Computed values

| Compound | System | Method | Remark | Thermodynamic threshold (T = 0 K) [eV] |
|---|---|---|---|---|
| the gas-phase dissociative electron attachment e⁻ + CH3CF2 → CF2⁻ + CH3 | parent molecule: 1,1-difluoroethyl radical | ωB97M-V//ωB97X-D3(BJ) | not checked against measurements | 2.34 |
| electron attachment to an isolated GeH$_{3}$(NH$_{2}$) molecule with dissociation into neutral GeH$_{3}$ and the NH$_{2}$⁻ anion | - | PBE0-D3(BJ)//ωB97X-D3(BJ) | not checked against measurements | 2.89 |
| gas-phase dissociative electron attachment e⁻ + InEt2(hmds) → InEt2⁻ + hmds | hmds: bis(trimethylsilyl)amido | B2GP-PLYP-D3(BJ)//ωB97X-D3(BJ) | not checked against measurements | 2.56 |
| Cl⁻ production by DEA to gas-phase NbCl$_{4}$ with NbCl$_{3}$ as the neutral fragment | - | ωB97M-V//ωB97X-D3(BJ) | not checked against measurements | 0.47 |
| gas-phase dissociative ionization e⁻ + Al(iPr)3 → Al(iPr)2⁺ + iPr + 2 e⁻ | - | ωB97M-V//ωB97X-D3(BJ) | not checked against measurements | 8.92 |
| gas-phase dissociative ionization e⁻ + Ir(acac)(C2H4) → Ir(acac) + C2H4⁺ + 2 e⁻ | acac: acetylacetonato | B2GP-PLYP-D3(BJ)//ωB97X-D3(BJ) | not checked against measurements | 12.86 |
| dissociative ionization of gas-phase SiCl$_{3}$(OH) by electron impact to give SiCl$_{2}$(OH)⁺ + Cl + 2e⁻ | - | CCSD(T)//ωB97X-D3(BJ) | not checked against measurements | 12.29 |
| ion-pair production in the gas phase (e + HNCO → H⁺ + NCO⁻ + e) | parent molecule: isocyanic acid | CCSD(T)//ωB97X-D3(BJ) | not checked against measurements | 14.74 |